Computed values

Calculations on the reaction EtCpH* → (EtCp)* + H* on Al/Ir-terminated IrAl(110) (EtCpH: 1-ethylcyclopentadiene) with harmonic transition-state theory on rev-vdW-DF2 (remark: this method missed its lab check on barriers) yield a log10 of the forward rate constant in s⁻¹ (200 °C) of 4.0, a log10 of the forward rate constant in s⁻¹ (300 °C) of 5.6, a log10 of the forward rate constant in s⁻¹ (400 °C) of 6.7, a log10 of the backward rate constant in s⁻¹ (300 °C, per site at unit coverages) of 3.3 and a log10 of the reaction probability per collision from the gas (300 °C) of 0.0. Calculations on the ligand transfer O* + Hhfac → O-H* + hfac*, which hands hfac to a top Zn atom (originally bonded to 3 O) on clean w-ZnO(10-10) (1.34 nm^2 surface supercell) with r²SCAN+rVV10 (remark: not checked against measurements; a higher saddle may lie on the way; a lower path may exist; the saddle covers only a later part of the step; the saddle may be that of another motion) yield an activation barrier (from the start of the path) of 0.13 eV, a transition-state energy (relative to the separated reactants) of -2.23 eV and an overall barrier (largest rise from any state to a later one) of 0.13 eV. Calculations on Al(N(CH3)2)2Cl* → Al(N(CH3)2)2* + Cl* on the Al-terminated Al3Ti(110) surface with harmonic transition-state theory on r²SCAN+rVV10//rev-vdW-DF2 (remark: the same calculation in rev-vdW-DF2 missed its lab check on barriers) yield a log10 of the forward rate constant in s⁻¹ (200 °C) of 7.9, a log10 of the forward rate constant in s⁻¹ (300 °C) of 8.8, a log10 of the forward rate constant in s⁻¹ (400 °C) of 9.5, a log10 of the backward rate constant in s⁻¹ (300 °C, per site at unit coverages) of 11.0 and a log10 of the reaction probability per collision from the gas (300 °C) of 0.0. With LAK on r²SCAN geometries, we obtain for an O atom (bonded to 1 In, 1 Ga and 2 Zn; 3.28 Å from the defect) at an O vacancy (charge 0; the missing O was bonded to 1 In, 1 Ga and 1 Zn; nearest metals Ga at 1.4 Å, Zn at 1.5 Å, In at 2.8 Å, Ga at 3.3 Å and Zn at 3.5 Å) in amorphous phase of In-Ga-Zn-O with 1:1:4 cation stoichiometry (remark: such values missed their lab check; a learned potential made the glass) a quadrupole coupling C_Q of ¹⁷O of -3.49 MHz. Calculations on an inhibitor layer of HCOOH (bound by HCOOH + OH* → CHO2* + H2O) on OH-terminated amorphous HfO2 (6.7 OH nm⁻²) (simulation cell cross-section 1.19 nm²) with HSE06-D3(BJ)//r²SCAN+rVV10 (remark: r2SCAN+rVV10 missed its lab check on layers' densities and losses; one patch of a glass that a learned potential made) yield a reaction energy per added molecule (from 0 to 0.8 per nm²) of -0.52 eV, a reaction energy per added molecule (from 0.8 to 1.7 per nm²) of -0.47 eV, a reaction energy per added molecule (from 1.7 to 2.5 per nm²) of -0.68 eV, a reaction energy per added molecule (from 2.5 to 3.3 per nm²) of -0.29 eV, a reaction energy per added molecule (from 3.3 to 4.2 per nm²) of -0.75 eV and a reaction energy per added molecule (from 4.2 to 5 per nm²) of -0.20 eV. Calculations on the gas-phase dissociative electron attachment e⁻ + SbHBr → SbBr⁻ + H with PBE0-D3(BJ)//ωB97X-D3(BJ) (remark: not checked against measurements) yield a thermochemical threshold energy at 0 K of 0.89 eV. With PBEsol (partly with r²SCAN force constants) + T-matrix and Boltzmann transport, we obtain for Er on Al's site in α-Al2O3 (R-3c) (neutral, averaged over directions) (remark: the same calculation in r2SCAN missed its lab check; may not be converged in the phonon mesh) a lattice thermal conductivity at 300 K (1e17 defects/cm³) of 36.4 W/(m K), a lattice thermal conductivity at 300 K (1e18 defects/cm³) of 36.0 W/(m K), a lattice thermal conductivity at 300 K (1e19 defects/cm³) of 33.5 W/(m K), a lattice thermal conductivity at 300 K (1e20 defects/cm³) of 24.6 W/(m K) and a lattice thermal conductivity at 300 K (1e21 defects/cm³) of 10.3 W/(m K). With ωB97M-V//r²SCAN+rVV10, we obtain for SiMe3Cl adsorbed on Si0.5Ge0.5(100), with OH on each dimer's Si and H on its Ge, on alternate sides of the row (adsorbed without dissociation, 0.82/nm²) (remark: not checked against measurements; one random arrangement of the alloy) an adsorption energy (negative if bound) of -0.56 eV. Calculations on C replacing In in indium(III) antimonide with DD-RSH-CAM (remark: an unsure finite-size correction; spin-orbit coupling matters here, and is left out; a less sure level; a lower state may be missing; this method missed its lab check) yield a transition level above valence band (+1/0) of 0.35 eV and a transition level below conduction band (+1/0) of 0.08 eV. With DFT-PBEsol, we obtain for a substrate-free layer, 1.2 nm thick, parallel to the (110) plane of cubic cobalt aluminide (Pm-3m, cubic) (6 atomic layers thick, top surface covered by an ordered hydrogen overlayer at 8.9 atoms nm⁻²) a density of states at the Fermi level (per atom of the conductor) of 0.399 states/(eV atom). With DFT-HSE06, we obtain for a Hf atom (bonded to 6 O at 1.98 to 2.22 Å; 2.3 Å from the defect's centre; 3.7 Å into the amorphous HfO2 from the interface) at an O vacancy (charge +2; 4.1 Å into the amorphous HfO2 from the interface) in a stack of amorphous Al2O3 capped with amorphous HfO2 (remark: one small model of the interface) an intrinsic-atomic-orbital (IAO) charge of Hf (ground state) of 1.56 e. With RPBE, we obtain for Si2H6 on clean Ni(111) (coverage 1.20 per nm², reacted: split into Si2H5 (on Ni) and H (on Ni), 1 Si-H bond opened) (remark: the same calculation in r2SCAN+rVV10 missed its lab check; other products may be lower) a reactive adsorption energy from the gas (negative if exothermic) of -2.46 eV. Calculations on the reaction Ga* + SiBr4(g) → [1 Si in Ga's place, with 1 Br adsorbed]* + GaBr3(g) at a top Ga atom (originally bonded to 3 O) on clean (010)-oriented β-Ga2O3 slab (1.37 nm^2 surface supercell) with HSE06-D3(BJ)//r²SCAN+rVV10 (remark: not checked against measurements; the surface is metastable, as it has a lower form) yield a reaction energy of the conversion of -4.08 eV. Calculations on the gas-phase reaction Rh(acac)(cod) → Rh(cod) + acac (acac: acetylacetonate, cod: 1,5-cyclooctadiene) with r²SCAN-D4//PBE0-D3(BJ) (remark: not checked against measurements) yield a reaction enthalpy at 298 K of 429.3 kJ/mol. Calculations on adsorbed PF3 on Co/Si-terminated CoSi2(110) with optB88-vdW//rev-vdW-DF2 (remark: the same calculation in rev-vdW-DF2 missed its lab check) yield an adsorption energy (negative if bound) of -1.47 eV and a formation energy (against HF(g), PH3(g) and H2(g)) of -3.01 eV. With HISS, we obtain for Ni on Al's site in wurtzite AlN (P63mc) (net spin 2 μB at charge +1 and 3 μB at charge 0) (remark: such values missed their lab check) a relaxation energy (charge +1, from the geometry of charge 0) of 0.58 eV, a Huang Rhys factor (charge +1, from the geometry of charge 0) of 9.1, an effective phonon energy (charge +1, along the +1/0 configuration coordinate) of 52 meV, a relaxation energy (charge 0, from the geometry of charge +1) of 0.64 eV, a Huang Rhys factor (charge 0, from the geometry of charge +1) of 9.5 and an effective phonon energy (charge 0, along the +1/0 configuration coordinate) of 57 meV.